Calculated properties

Compound & Space group & Case & Theory & Remark & Result \\
\hline
W₂N (ditungsten nitride) & I4₁/amd & suspended (100)-oriented film, 0.64 nm in thickness,, conduction along [001] at 300 K, 3 atomic planes thick & PBEsol + non-self-consistent spin-orbit coupling on rescaled r2SCAN geometries & not checked against measurements & width-normalised Sharvin conductance GSh/W 4.02 G₀/nm; ballistic conductance normalised to cross-sectional area 0.486 ×10¹⁵ S/m²; ballistic conductance per unit area normalised by its bulk value 0.687; bulk-normalized conductivity (CRTA, same τ as bulk) 0.377 \\
gas-phase reaction Cu(acac) + H₂O → CuH(acac)(OH) & - & acac: acetylacetonate & r2SCAN-D4//ωB97X-D3(BJ) & the same calculation in ωB97M-V missed its lab check on transition metals' reaction enthalpies; a species has a lower, rearranged form & enthalpy change of the reaction at 298 K 19.3 kJ mol⁻¹ \\
ZB gallium monoarsenide & - & nitrogen interstitial defect, N↑ − N↓ equivalent to 1 μB at q = 0 and 0 μB at q = -1 & DD-r2SCAN & - & mass-weighted displacement ΔQ between charge states 0 and -1 5.37 amu^½ Å; ΔR_max between charge states 0 and -1 0.53 angstrom \\
Nb₂N (niobium subnitride) & P3̄1m & Cr dissolved, Δμi ≤ 0 and vacancy E_f ≥ 0 as the only bounds on the rich limits, no limits from other compounds & optB86b-vdW on r2SCAN geometries & not checked against measurements & activation energy for interstitial diffusion at equilibrium under Nb-rich conditions, referenced to the most stable site 4.41 eV; activation energy for interstitial diffusion at equilibrium under N-rich conditions, referenced to the most stable site 5.98 eV \\
gallium zinc oxide (amorphous, 1 Ga per 5 Zn) & - & O atom (bonded to 1 Ga and 2 Zn; 2.62 Å from the defect) at an O vacancy (charge 0; the missing O was bonded to 1 Ga and 3 Zn; nearest metals Ga at 1.5 Å, Zn at 1.6 Å, Zn at 2.7 Å, Zn at 2.8 Å and Zn at 3.1 Å) & r2SCAN & not checked against measurements; a learned potential made the glass; with the core hole its sign may differ & O 1s binding energy shift in the initial-state approximation, relative to the O mean in the pristine film -0.33 eV; initial-state oxygen 1s core-electron binding energy minus that of the same atom without the defect -0.10 eV \\
SiC (carborundum) & P6₃mc & substitutional As on the Si site at the C core of the basal 90° Shockley partial dislocation, 4H polytype, Burgers vector 1/3⟨1-100⟩, line along ⟨11-20⟩, glide plane (0001), core structure: glide set, with the single-period reconstruction, one defect per 12.3 Å of line & r2SCAN & - & dNN(As), bulk, q = +1 1.92 angstrom; Löwdin atomic charge on As in the bulk (q = +1) 1.20 e \\
Ni₂Si (dinickel silicide) & Pnma & zirconium dopant on a nickel site, lowest-energy inequivalent site & RPBE on r2SCAN geometries & not checked against measurements & Zr impurity formation energy, referenced to bulk Zr and bulk Ni 0.72 eV \\
amorphous In-Ga-Zn oxide (In:Ga:Zn = 1:4:1) & - & Ga atom (bonded to 5 O; to 6 O without the defect; 3.73 Å from the defect) at an O vacancy (charge 0; the missing O was bonded to 3 In and 1 Ga; nearest metals Ga at 1.6 Å, In at 1.8 Å, In at 2.6 Å, In at 2.7 Å and Ga at 3.2 Å) & r2SCAN & such values missed their lab check; a learned potential made the glass & quadrupole interaction constant C_Q of the ⁷¹Ga nucleus 17.0 MHz; quadrupolar asymmetry parameter ηQ 0.56 \\
Si(110) covered with hydrogen except at the reacting site & - & gain peak (mostly the Si-H stretch of SiH bonded to three Si) in the infrared difference spectrum (after less before, reacting groups only, field normal to the surface, 20 cm-1 line width) of the step GeCl4(g) → GeCl3* + Cl* (at two bonded surface atoms (bare Si and bare Si)), cell covering 1.3 square nanometres & r2SCAN+rVV10 & not checked against measurements; the product may have lower forms & IR intensity gained per cell (single-line equivalent at equal height) 11 km/mol \\
zinc-blende SiGe & F-43m & Co on Si's site, an ordered alloy, charge -1, spin 1, about Cs symmetry, nucleus: Co with 4 Ge at 2.36 to 2.41 Å, part of the defect and with the most spin & DD-PBE0 on HSE06 geometries & not checked against measurements & quadrupolar coupling constant CQ of ⁵⁹Co 49.7 MHz \\
Ti(CH₃)Cl₃ on Si-terminated C54 TiSi₂(111) with a preadsorbed hydrogen density of 17.6 × 10¹⁴ atoms/cm² & - & 1.36 nm² of surface per periodic cell & rev-vdW-DF2 & the surface itself rearranges; the layer rearranges into a higher form than its reference, and a lower one may exist; it may split as it lands; the layer has a lower arrangement that the search missed; the search may have missed a lower arrangement of the layer; may include a further rebuilding of the surface & maximum Ti-Cl bond length within the adsorbate 2.43 angstrom \\
ZnInGaO₄ (IGZO) & R3m & silver dopant on a zinc site, modeled as ordered, q = +1 defects at 1E20/cm³, no phonon scattering by electrons or holes & r2SCAN + T-matrix and Boltzmann transport & this method missed its lab check on dopants that give free carriers; the defect's scattering is probably a little low; the real, disordered material conducts heat much less well & lattice thermal conductivity perpendicular to the c axis at 300 K 20.1 W/m-K; κL ∥ c at 300 K 14.7 W/m-K \\
HfO2 & Pca21 & In on Hf's site, charge -2, spin 1/2, about C1 symmetry, nucleus: O with 2 Hf at 1.97 to 2.06 Å and 1 In at 2.29 Å, 2.29 Å from the atom with the most spin & HSE06 & this charge is never the stable one; the electron may be partly the host's own & ¹⁷O HFC principal value Aii (lowest in magnitude) -53.3 MHz; ¹⁷O A-tensor eigenvalue of intermediate magnitude -53.7 MHz; ¹⁷O HFC principal value Aii (greatest in magnitude) -70.0 MHz; core-polarization contribution to the ¹⁷O isotropic hyperfine coupling constant 3.44 MHz \\
grain-boundary diffusion of Ge along the Σ11 (113)[11̄0] symmetric tilt boundary of fcc Cu & - & - & RPBE & the same calculation in r2SCAN missed its lab check & activation enthalpy of diffusion in the [11̄0] direction, including any defect formation enthalpy 1.06 eV; activation enthalpy of diffusion in the [332̄] direction, including any defect formation enthalpy 1.45 eV; activation energy in the easiest direction minus the bulk value -0.45 eV; lowest grain-boundary diffusion activation energy relative to bulk, including the segregation energy -0.57 eV \\
additional zinc atom in the amorphous GeO₂ matrix & - & charge state +1, EF at midgap, averaged over the lowest-energy site of each cell & r2SCAN+rVV10 on r2SCAN geometries & not checked against measurements; a learned potential made the glass; charge or spin leaves the guest in some cells & formation energy in the Zn-rich limit (bulk Zn reference) -0.06 eV; incorporation energy relative to an isolated Zn atom -1.75 eV \\
Pt(CH₃)₂(CO)₂ + OH → Pt(CH₂)(CH₃)(CO)₂ + H₂O (abstraction, gas phase) & - & - & ωB97M-V//ωB97X-D3(BJ) & this method missed its lab check on transition metals' reaction enthalpies & enthalpy change of the reaction at 298 K -80.9 kJ mol⁻¹; ΔGr at 1 bar and 100 °C -82.8 kJ mol⁻¹; ΔGr at 1 bar and 200 °C -83.7 kJ mol⁻¹; ΔGr at 1 bar and 300 °C -84.7 kJ mol⁻¹; ΔGr at 1 bar and 400 °C -85.7 kJ mol⁻¹ \\